{"formula": "MgIn2S4", "sg": "P-42m", "xc": "r2SCAN meta-GGA", "lattice constant a [Å]": 5.573, "lattice constant c [Å]": 5.707, "density [g/cm³]": 3.581, "mean distance to the nearest neighbour [Å]": 2.462, "mean distance from In to its 4 nearest neighbours [Å]": 2.479, "experiment": "MgIn2S4 (spinel, Fd-3m): density 4.132 g/cm³ (X-ray density)"}